DFT results

| Formula | Case | Theory | Lowest Sn–O(carboxyl) Wiberg bond index | Sn–O(ligand carboxyl) Wiberg bond order (max.) | Sn–OH2 Wiberg bond index |
|---|---|---|---|---|---|
| [Sn(C2O4)2(H2O)2] in water | octahedral, singlet, ligand bound by 4 carboxyl O; ligand, in any protonation state: oxalate | ωB97M-V/SMD//B3LYP-D4 with no outer waters | 0.47 | 0.49 | 0.38 |